First-principles data

Crystal, Space group, System, Theory, Mean atomic volume [A^3/atom]
SrPtGe3, I4mm, -, r2SCAN, 20.6
LiO8, Cm, at 3 GPa, PBEsol, 9.6
Nb4Ni, C2/m, -, HSE06, 16.4
ScAgTe2, P3m1, -, SevenNet-0 (machine-learned potential), 30.0
ordered Ge0.25Si0.75C, "P-4m2, No. 115", under uniaxial strain of -3% in the [001] direction, r2SCAN, 10.6
Te4As3PI4, "P3m1, No. 156", -, rVV10, 32.4
Pd2GaAl2, "C2/m, No. 12", -, HSE06, 16.0
Ga4Pb, "I4/m, No. 87", -, PET-OMat-S (machine-learned potential), 22.0